DFT results

The initial uptake of HfI4 after the inhibitor butanal (100 Pa; a full layer wherever it stays) on bare W(110) versus amorphous Si3N4 with surface densities of 4.3 nm⁻² NH2 and 4.3 nm⁻² NH (precursor at 10 Pa) was studied in transition-state theory on optB88-vdW//r²SCAN+rVV10 (no better than guessing on published processes) (remark: r2SCAN+rVV10 missed its lab check on sticking probabilities; first steps on ideal surfaces, not a film's selectivity; one patch of a glass that a learned potential made; the limits are for a further step that takes 1 s or no time; the slab has a lower form; this approach missed its lab check on selectivity; uptake on Si3N4 may be too high; uptake on W(110) is rough), where its lower limit of log_10[R_uptake(W(110))/R_uptake(Si3N4)] at 150 °C equals -28.0, its lower limit of log_10[R_uptake(W(110))/R_uptake(Si3N4)] at 250 °C equals -24.6, its lower limit of log_10[R_uptake(W(110))/R_uptake(Si3N4)] at 350 °C equals -23.5, its maximum log10 ratio of uptake rates, W(110) over Si3N4, at 150 °C (upper bound) equals -4.0, its maximum log10 ratio of uptake rates, W(110) over Si3N4, at 250 °C (upper bound) equals -4.3 and its maximum log10 ratio of uptake rates, W(110) over Si3N4, at 350 °C (upper bound) equals -4.5.